[PET-MAD-S 1.6 (machine-learned potential)] In2Ga2Al3As7 in R3m: elastic constant C44 = 31.10 GPa, Poisson's ratio (Hill average) = 0.264, Vickers hardness (empirical estimate) = 5.281 GPa, longitudinal speed of sound in a polycrystal = 4.801 km/s, transverse speed of sound in a polycrystal = 2.719 km/s, elastic Debye temperature = 310.2 K
[DFT (PBEsol)] AuIn3Sb2Te2 in P-4m2: elastic constant C44 = 22.99 GPa, Poisson's ratio (Hill average) = 0.334, longitudinal speed of sound in a polycrystal = 3.279 km/s, transverse speed of sound in a polycrystal = 1.637 km/s, elastic Debye temperature = 169.3 K
[DFT (PBEsol)] SrRu2O6 in P-31m: elastic constant C44 = 38.42 GPa, Poisson's ratio (Hill average) = 0.331, longitudinal speed of sound in a polycrystal = 5.364 km/s, transverse speed of sound in a polycrystal = 2.698 km/s, elastic Debye temperature = 378.6 K
[DFT (PBEsol)] Ni3Sb in Pm-3m: elastic constant C44 = 77.97 GPa, Poisson's ratio (Hill average) = 0.333, longitudinal speed of sound in a polycrystal = 5.383 km/s, transverse speed of sound in a polycrystal = 2.696 km/s, elastic Debye temperature = 388.2 K
[MACE-MPA-0 (machine-learned potential)] La3Zn2N3P2 in I4/mmm: elastic constant C44 = 14.98 GPa, Poisson's ratio (Hill average) = 0.347, longitudinal speed of sound in a polycrystal = 4.576 km/s, transverse speed of sound in a polycrystal = 2.215 km/s, elastic Debye temperature = 287.3 K
[PET-OMat-S (machine-learned potential)] V4MoSi3C8 in P3m1: elastic constant C44 = 47.36 GPa, Poisson's ratio (Hill average) = 0.340, longitudinal speed of sound in a polycrystal = 8.105 km/s, transverse speed of sound in a polycrystal = 3.991 km/s, elastic Debye temperature = 594.0 K
[PET-OMat-S (machine-learned potential)] MgV2O4 in R3m (remark: not the ground state): elastic constant C44 = 53.06 GPa, Poisson's ratio (Hill average) = 0.344, longitudinal speed of sound in a polycrystal = 7.631 km/s, transverse speed of sound in a polycrystal = 3.726 km/s, elastic Debye temperature = 556.4 K
[DFT (PBEsol)] Sc3Tl in Pm-3m: elastic constant C44 = 36.01 GPa, Poisson's ratio (Hill average) = 0.301, longitudinal speed of sound in a polycrystal = 4.106 km/s, transverse speed of sound in a polycrystal = 2.192 km/s, elastic Debye temperature = 259.1 K
[SevenNet-0+D3(BJ) (machine-learned potential)] Ba2AgSbO6 in I4/m: elastic constant C44 = 24.13 GPa, Poisson's ratio (Hill average) = 0.341, longitudinal speed of sound in a polycrystal = 4.632 km/s, transverse speed of sound in a polycrystal = 2.276 km/s, elastic Debye temperature = 309.4 K
[PET-OMat-S (machine-learned potential)] Sc2NbAs3 in I4/mmm: elastic constant C44 = 29.44 GPa, Poisson's ratio (Hill average) = 0.289, longitudinal speed of sound in a polycrystal = 5.394 km/s, transverse speed of sound in a polycrystal = 2.937 km/s, elastic Debye temperature = 361.1 K
[DFT (r2SCAN)] fcc Ag: elastic constant C44 = 45.68 GPa, Poisson's ratio (Hill average) = 0.370, longitudinal speed of sound in a polycrystal = 3.740 km/s, transverse speed of sound in a polycrystal = 1.701 km/s, elastic Debye temperature = 220.7 K [experimental value: C44 46.1 GPa (single crystal), Poisson's ratio 0.37 (fcc, 298 K), longitudinal speed of sound 3.6 km/s (isotropic), transverse speed of sound 1.61 km/s (isotropic), Debye temperature 210 K (calorimetric, from specific heat at very low temperatures)]
[PET-OMat-S (machine-learned potential)] SmAu2Ge2 in I4/mmm: elastic constant C44 = 24.46 GPa, Poisson's ratio (Hill average) = 0.387, longitudinal speed of sound in a polycrystal = 3.277 km/s, transverse speed of sound in a polycrystal = 1.407 km/s, elastic Debye temperature = 172.6 K